Computed values

- Mn₃CoB₄ in Cmc2₁: r2SCAN modulus of rigidity (G) 171 GPa, elastic modulus (E) 413 GPa
- Cs₂MgTiMo₄O₁₆(001) surface in P1̄: r2SCAN E_surf 0.21 J/m^2
- MgNiMnF₆ in P4₂nm, temperature: 300: Boltzmann equation in r2SCAN+U mean relative phonon linewidth at 300 K (BTE, r2SCAN+U) 1.88 %, coherence fraction κC/κL at 300 K (r2SCAN+U, BTE) 7.56 %
- CrTi2V2O8 in P1: r2SCAN+U volume 10.3 Å^3/atom
- Ba₂Sr₂NiCrOs₂O₁₂ in R3̄m: r2SCAN modulus of rigidity (G) 86 GPa, elastic modulus (E) 221 GPa
- Ag₂CuSbTe₄ in I4̄2m: r2SCAN+rVV10 formation enthalpy -0.01 eV atom⁻¹
- Y₈Si₆H₇Br₈F₂₁ in P1: r2SCAN crystal density 3.63 g cm⁻³, cohesive energy (E_coh) 4.84 eV atom⁻¹
- Cs₃Au₇(100) surface in Cmmm: r2SCAN+rVV10 E_surf 0.56 J/m^2
- HfTi2O6 in Pbcn, (110) surface: r2SCAN E_surf 1.24 J/m^2
- Cs₂AgNiO₄ in Amm2: r2SCAN+U net spin moment 0.00 μB per atom
- Zr2N in P42/mnm, (110) surface: PBEsol WF 3.37 eV
- HgPb₂ in P3̄m1: r2SCAN crystal density 11.65 g cm⁻³, cohesive energy (E_coh) 2.01 eV atom⁻¹, total density of states (TDOS) at EF 0.452 per eV per atom; vs observed: HgPb2 (leadamalgam, I4/mmm): density = 11.98 g/cm³ (from X-ray cell)
- PbHg3Ti4O12 in R-3: r2SCAN+rVV10 formation enthalpy -2.28 eV atom⁻¹
- CaAl₉Bi₂Sb₇Te in R3m: r2SCAN largest eigenvalue of κ_lat (r2SCAN, phonon BTE, T = 300 K) 16.43 W/(m·K)
- GaO in Pnnm: r2SCAN with independent particles and HSE06's gap, where absorption reaches 1 per μm photon energy at α = 1 × 10⁴ cm⁻¹ 3.03 eV
- In₃AlP₄ in I4̄2m, wavelength: 470, thickness: 500, diameter: 20, bias: 1.2, gap: HSE06, bands: semilocal: a photodiode's simulation (drift-diffusion, with HSE06's gap and AMSET on r2SCAN's bands) quantum efficiency under 470 nm illumination 93 %
- ZnW6O12 in R-3: r2SCANh net spin moment 0.00 μB per atom
- ZnBe₂Se₃ in P3m1, temperature: 300, grain: 20: Boltzmann equation in PET-MAD, on a structure that the potential relaxed and DFT didn't directionally averaged lattice contribution to the thermal conductivity at 300 K (MLFF + BTE) 18.60 W/(m·K), average lattice thermal conductivity without isotope scattering at 300 K from the Boltzmann transport equation with a machine-learned interatomic potential 22.31 W/(m·K), mean ratio of phonon linewidth to phonon frequency at 300 K from the Boltzmann equation with MLIP force constants 0.71 %, relative coherence contribution to the lattice thermal conductivity at 300 K (BTE, machine-learned potential) 4.05 %, MLIP-BTE ratio of four-phonon to total scattering for heat-conducting modes at T = 300 K 8.9 %, Λ50 at 300 K (phonon BTE, MLIP) 68.4 nm
- GaGeAsTe in R3m, temperature: 300, bands: hse06, carriers: electrons, doping: 19: perturbation theory (r2SCAN) high-frequency dielectric constant used as input to AMSET 11.0
- Tl2PbTeCl2 in I4/mmm: r2SCAN+rVV10 crystal density 6.82 g cm⁻³, formation energy with respect to competing phases 48 meV/atom, cohesive energy (E_coh) 3.08 eV atom⁻¹
- Cs₃AsTe₃(110) surface in C2/c: r2SCAN+rVV10 E_surf 0.23 J/m^2
- Os₅PtB₄ in P6̄m2: r2SCAN volume 11.2 Å^3/atom
- TiP₂O₇ in Pba2: r2SCAN+rVV10 net spin moment 0.00 μB per atom
- PrW₂Si₂C(113) surface in P4/mmm: r2SCAN WF 4.16 eV
- Hf₄BN₃ in Pm3̄m: r2SCAN compression modulus 251 GPa
- germanane (GeH) in P3̄m1: r2SCAN+rVV10 formation enthalpy 0.11 eV atom⁻¹
- Li₃La₂BiTe₂O₁₂ in I4₁22: r2SCAN compression modulus 114 GPa
- V₃GaB₈ in P6̄m2: PBEsol modulus of rigidity (G) 148 GPa, elastic modulus (E) 364 GPa
- AgCuZnSiTe4 in I-4, temperature: 300: Boltzmann equation in PET-MAD, on a structure that the potential relaxed and DFT didn't relative coherence contribution to the lattice thermal conductivity at 300 K (BTE, machine-learned potential) 1.81 %, MLIP-BTE ratio of four-phonon to total scattering for heat-conducting modes at T = 300 K 15.0 %, Λ50 at 300 K (phonon BTE, MLIP) 110.8 nm, a-axis lattice thermal conductivity at 300 K (BTE, machine-learned potential) 3.99 W/(m·K), BTE-calculated LTC along the b axis at 300 K using a machine-learning force field (MLFF) 3.99 W/(m·K), c-axis phonon thermal conductivity κph at T = 300 K (Boltzmann transport equation, MLFF) 3.36 W/(m·K)
- Hf₃Ru₃GeAs₂ in P6̄2m: r2SCAN net spin moment 0.00 μB per atom
- TmBiO3 in C2/c: HSE06 (remark: 4f levels left out) calculated Eg^dir 4.42 eV, bandgap calculated with spin–orbit coupling (SOC) 4.06 eV
- NaSrCu₂Sb₂ in P3̄m1: r2SCAN phonon-limited resistivity along the most conductive direction at 300 K 9.97 μΩ cm, maximum-to-minimum directional resistivity ratio 148.69, phonon contribution to the resistivity at 77 K (Ziman formula, r2SCAN meta-GGA) 2.62 μΩ cm, r2SCAN phonon-limited TCR at 300 K 0.356 % per K, electron transport lifetime τtr at 300 K (Drude model, r2SCAN) 24.2 fs, intraband plasma energy at the r2SCAN level 3.68 eV